Computed values

With DD-RSH-CAM, we obtain for interstitial Cu (Cu_i) in wurtzite beryllia [P6_3mc] (remark: a lower state may be missing; the carriers may be the host's own; this method missed its lab check on levels) a zero-phonon line for electron capture in charge state +2 of 7.19 eV, a relaxation energy for electron capture in charge state +2 of 1.78 eV, an avg. phonon energy (e⁻ capture at q = +2) of 96 meV, a classical ΔEb for nonradiative electron capture at charge +2 of 4.12 eV, a photoluminescence peak energy for radiative recombination of a conduction-band electron with the defect in charge state +2 of 5.41 eV and a PL band width W(300 K) for electron capture by the +2 state of 0.99 eV.
With scalar-relativistic LDA, we obtain for an isolated neutral Li–Fe atom pair (lowest electronic state found, relative to the separate atoms) (remark: not checked against measurements) an interatomic potential at 1.3 Å of 2.257 eV, an interatomic potential at 1.4 Å of 1.158 eV, an interatomic potential at 1.5 Å of 0.378 eV, an interatomic potential at 1.6 Å of -0.243 eV, an interatomic potential at 1.8 Å of -1.108 eV and an interatomic potential at 2 Å of -1.540 eV.
With HSE06, we obtain for an Al-site vacancy (V_Al) in alpha-aluminum oxide (charge -2, spin 1/2, about C1 symmetry, nucleus: O with 3 Al at 1.87 to 1.99 Å, with the most spin) a ¹⁷O A_iso of -53.1 MHz, a ¹⁷O dipolar hyperfine coupling T (A∥ = a_iso + 2T) of -124 MHz, a nuclear quadrupole coupling constant of ¹⁷O of -13.1 MHz, an asymmetry of the EFG tensor of 0.21, a spin density integrated over the atom's Voronoi cell of 0.800 electrons and a Ns↑ − Ns↓ in the atom's PAW sphere of 0.012 electrons.
Calculations on an O atom (bonded to C and Hf; accepting an H bond from N; one of 4 alike) of intact adsorbed Hf(OMe)4 on (0001)-oriented β-Si3N4 with surface concentrations of 6.0 × 10¹⁴ NH2/cm² and 6.0 × 10¹⁴ NH/cm² (coverage 0.67 per nm²) with r²SCAN ΔSCF on r²SCAN+rVV10 geometries (remark: not checked against measurements) yield an O 1s core-level shift with respect to O bound to C and Hf in gaseous hafnium tetramethoxide of -1.65 eV, an initial-state part of the O 1s shift (relative to O bonded to C and Hf in gaseous Hf(OMe)4) of -0.63 eV and a final-state (screening) part of the O 1s shift (relative to O bonded to C and Hf in gaseous Hf(OMe)4) of -1.02 eV.
Calculations on adsorbed CHCH2CH2C on Ir(211) with rev-vdW-DF2 (remark: this method missed its lab check) yield a formation energy w.r.t. CH4(g) + H2(g) of 2.26 eV.
With LAK on r²SCAN geometries, we obtain for a Ga atom (neighbours O at 1.83, 1.83, 1.88 and 1.98 Å; nearest metal Ga at 2.81 Å; 2.06 Å from the defect) at an O vacancy (charge +1; the missing O was bonded to 1 In and 2 Ga; nearest metals Ga at 2.1 Å, In at 2.1 Å, Ga at 2.6 Å, Ga at 2.9 Å and Ga at 3.4 Å) in amorphous indium-gallium oxide (1:5 In:Ga) (remark: a learned potential made the glass; it may ionize in a larger cell; this form is never the stable one in HSE06) a Ns↑ − Ns↓ in the atom's PAW sphere of 0.019 electrons, a np↑ − np↓ within the atomic PAW sphere of 0.010 electrons and a d-projected spin population within the atomic PAW sphere of 0.006 electrons.
With optB88-vdW//r²SCAN+rVV10, we obtain for bis(ethylcyclopentadienyl)ruthenium adsorbed on a full inhibitor layer of 1,2-ethanedithiol (bound by ethanedithiol → C2H5S2* + ½ H2; 3.2 per nm²), less one molecule per cell, on bare Ru(0001) slab (1.57 nm² cell) (remark: not checked against measurements) an energy change on adsorption of the intact molecule (negative if bound) of -1.41 eV.
With PBEsol, we obtain for adsorbed atomic Cl on the (100) surface of copper [Fm-3m] (unreconstructed, with the step along [011], on the vicinal (9 -1 1) surface with terraces 11.4 Å wide, one Cl per 7.6 Å of step, with Cl in the terrace's middle, bonded to 4 Cu of the terrace) (remark: converged only to about 0.04 eV) a WF shift vs. the pristine surface of 0.01 eV.